Simulation summary

rhombohedral tricalcium silicate (No. 160), O vacancy, 3a position with (x, y, z) = (0, 0, 0.94) | r²SCAN with HSE06 band edges (remark: further charges may be stable; The perfect crystal gains by a distortion that a defect or a carrier set off in another calculation, so it is probably unstable at 0 K, and these numbers are for the undistorted form) | (2+/+) charge transition level above the VBM: 3.55 eV | (2+/+) charge transition level below the CBM: 1.74 eV | (+/0) charge transition level above the VBM: 4.35 eV | (+/0) charge transition level below the CBM: 0.94 eV
Ba₅Si₂N₆ (No. 19), Si self-interstitial | DD-RSH-CAM | (4+/3+) charge transition level above the VBM: 0.87 eV | (4+/3+) charge transition level below the CBM: 1.97 eV | (+/0) charge transition level above the VBM: 2.01 eV | (+/0) charge transition level below the CBM: 0.82 eV
aluminum nitride, Si atom occupying an Al lattice site next to a C atom occupying a N lattice site | PBE0 | (2+/+) charge transition level above the VBM: 0.42 eV | (+/0) charge transition level above the VBM: 1.31 eV
c-boron nitride, N vacancy next to a C atom occupying a B lattice site | HSE06 hybrid DFT (remark: C_B–v_N can rearrange into a lower defect) | (2+/+) charge transition level above the VBM: 2.55 eV | (2+/+) charge transition level below the CBM: 3.24 eV | (+/0) charge transition level above the VBM: 3.76 eV | (+/0) charge transition level below the CBM: 2.03 eV
C₆H₄CsNO₃ (No. 14), H vacancy, Wyckoff position 4e at (0.43, 0.12, 0.7) | r²SCAN+rVV10 with HSE06 band edges | (+/0) charge transition level above the VBM: 0.98 eV | (+/0) charge transition level below the CBM: 2.80 eV | (0/-) charge transition level above the VBM: 2.88 eV | (0/-) charge transition level below the CBM: 0.89 eV
tetragonal perovskite barium titanate, O self-interstitial | DD-RSH-CAM (remark: By its imaginary polar vibration the perfect crystal would distort at 0 K, and these numbers are for the undistorted form) | (2+/+) charge transition level above the VBM: 0.41 eV | (2+/+) charge transition level below the CBM: 3.93 eV | (+/0) charge transition level above the VBM: 1.31 eV | (+/0) charge transition level below the CBM: 3.03 eV | (0/2-) charge transition level above the VBM: 3.23 eV | (0/2-) charge transition level below the CBM: 1.11 eV
BaTi4O9 (Pmmn), Nb on Ti's site, site 4e at 0.25 0.54 0.69 | HSE06 hybrid DFT | (+/0) charge transition level above the VBM: 4.01 eV | (+/0) charge transition level below the CBM: 0.46 eV | (0/-) charge transition level above the VBM: 4.06 eV | (0/-) charge transition level below the CBM: 0.40 eV
Zn4SeS3 (R3m), Se on Zn's site, site 3a at 0 0 0.5 | r²SCAN with HSE06 band edges (remark: further charges may be stable) | (+/0) charge transition level above the VBM: 0.37 eV | (+/0) charge transition level below the CBM: 2.34 eV | (0/-) charge transition level above the VBM: 1.68 eV | (0/-) charge transition level below the CBM: 1.04 eV | (-/2-) charge transition level above the VBM: 1.93 eV | (-/2-) charge transition level below the CBM: 0.79 eV